First-principles data

Task: estimate the LDA result for La in Im-3m, #229.
Answer: DOS within ~0.2 eV of E$_{F}$ 2.727 states/eV per atom and mean magnitude of the group velocity on the Fermi surface 3.343 10⁵ m/s